## CoSnB2O6 in R-3, rhombohedral
r2SCAN+U (on a learned potential's structures, which DFT didn't relax again where its forces were small, with any size correction from that potential's own relaxations) results
migration energy Em of Cu_i along the easiest route: 0.534 eV

## Mg26CuSe27 in Fm-3m, cubic
r²SCAN results
maximum local moment m_max: 0.36 Bohr magnetons
magnetization: 0.01 T
Fermi-level spin polarization magnitude: 100 %
lowest energy among non-FM spin configurations, referenced to FM: 11 meV per magnetic atom

## PtZr2Si2 in C2/m, monoclinic, (10-1) surface
r²SCAN results
surface energy σ: 2.03 J/m^2

## GaLiRb2F6 in R-3m, rhombohedral
HSE06 results
computed band gap: 8.89 eV

## Ag3PTe4 in Pmn2_1, orthorhombic
r²SCAN results
computed band gap: 0.17 eV

## RuAl24B7N32 in P1, triclinic
r²SCAN results
remark: the magnetic order is undecided
maximum local moment m_max: 0.59 Bohr magnetons
magnetization: 0.02 T
lowest energy among non-FM spin configurations, referenced to FM: 0.0 meV per magnetic atom

## InMg2SbO6 in R3, rhombohedral
r²SCAN results
calculated density: 5.66 g/cm3
formation energy ΔEcp relative to the most competing phases: -3 meV atom⁻¹
cohesive energy: 4.77 eV per atom
experimental value: InMg2SbO6 (rhombohedral Mg3TeO6 type, R-3): density = 5.43 g/cm³ (X-ray density)

## Zr4CoN2 in Cmcm
r²SCAN results
formation energy: -1.25 eV per atom

## BaAs2P in C2/m, (001) surface
r²SCAN results
surface energy σ: 0.36 J/m^2

## Sc5SiSe5 in C2/m
r²SCAN results
net spin moment: 0.00 Bohr magnetons per atom

## wolframite-type ScNbO4 in P2/c, Mg on Sc's site
r2SCAN, against HSE06's band edges results
donor CTL below the CB minimum: 4.35 eV
trap depth of the deepest defect level, relative to the nearest band edge: 0.94 eV
acceptor level above the VBM: 0.94 eV

## FeSc2 in I4/mmm, tetragonal, no spin
r²SCAN results
calculated density: 4.34 g/cm3
cohesive energy: 4.21 eV per atom
N(EF): 0.296 per eV per atom

## Au7Ba4SbF32 in P1, triclinic
DD-r2SCANH with spin-orbit coupling results
computed band gap: 6.14 eV

## Zr3MgO in Cmcm, orthorhombic
r²SCAN results
formation energy: -1.13 eV per atom

## InCa3O in Pm-3m, cubic, (100) surface
RPBE results
remark: on the Ca2O side of (100), nearest to Ca
activation barrier Ea for H2O(ads) dissociation calculated with the RPBE functional: 0.20 eV
DFT-RPBE transition state energy for dissociative chemisorption of H2O: -0.22 eV

## SnPtSc in P-62c, hexagonal
r²SCAN results
shear modulus G: 61 GPa
Young's modulus (Y): 158 GPa

## full-Heusler VRu2Si
r²SCAN results
V/N: 12.8 Å³ per atom

## ordered In0.5Al0.5P in P-4m2, tetragonal, nickel-for-aluminum substitution
the study of a defect in HSE06 (in r2SCAN's lattice) results
HSE06 defect acceptor level above the VBM: 0.38 eV
min(ET − EV, EC − ET) for the deepest defect level in HSE06: 0.39 eV

## ordered MgTe0.25Se0.5S0.25 in P-4m2, tetragonal
r2SCAN+rVV10 results
shear modulus G: 16 GPa
Young's modulus (Y): 44 GPa

## Y2ScN3 in P-3m1
r2SCAN+rVV10 results
net spin moment: 0.00 Bohr magnetons per atom

## Ba7YbO16 in Cm, monoclinic
PBE0 results
formation energy: -1.95 eV per atom

## AcLa3O4Cl4 in Pmm2, orthorhombic
r2SCAN+rVV10 results
calculated density: 5.93 g/cm3
formation energy ΔEcp relative to the most competing phases: 3 meV atom⁻¹
cohesive energy: 6.35 eV per atom

## Sc3InN2 in P63/mmc, interstitial N
r²SCAN results
N–host binding energy for a single guest atom: 0.88 eV
lattice volume expansion due to a single nitrogen interstitial: 10.6 Å^3
change in total cell magnetisation on addition of one nitrogen atom: 0.00 Bohr magnetons

## Pr3AsS5Cl2 in Cc, monoclinic
G0W0@r2SCAN results
remark: 4f levels left out
quasi-particle gap from single-shot GW: 3.61 eV